DFT results

## Sn₃Te₂Se (#62)
r²SCAN+rVV10 results
net magnetic moment μ: 0.00 μ_B/atom

## Ti₄P₃S (#194)
r2SCAN results
remark: the magnetic order is undecided
net magnetic moment μ: 0.15 μ_B/atom

## lithium tungsten nitride (Li₂WN₂) (#160)
r2SCAN results
net magnetic moment μ: 0.00 μ_B/atom

## sodium platinum oxide (NaPt₃O₆) (#65)
r2SCAN results
remark: the magnetic order is undecided
net magnetic moment μ: 0.06 μ_B/atom

## neodymium aluminum oxide (Nd₂AlO₃) (#71)
PBEsol results
remark: 4f moments left out
net magnetic moment μ: 0.00 μ_B/atom

## Ge₃Te₂Se (#164)
r²SCAN+rVV10 results
net magnetic moment μ: 0.00 μ_B/atom

## lanthanum samarium zirconium oxide (LaSmZr₂O₇) (#74)
r2SCAN results
remark: 4f moments left out
net magnetic moment μ: 0.00 μ_B/atom

## rock-salt LuBi (Fm-3m)
r²SCAN+rVV10 results
net magnetic moment μ: 0.00 μ_B/atom